Computed values

- single Ru adatom on Ga-substituted Cu(111) (Ga in 1/4 of the top layer): r2SCAN+rVV10 (remark: the added element's arrangement is assumed) nearest-neighbour distance to Cu at the saddle point for the most facile hop 2.37 Å, saddle-point height over the outermost atom of the clean surface, lowest-energy hopping path 1.68 Å, Bader charge at the saddle point of the lowest-barrier hop -0.04 e, adatom local spin magnetic moment, magnitude, by Hirshfeld analysis at the saddle of the minimum-barrier hop 2.18 Bohr magnetons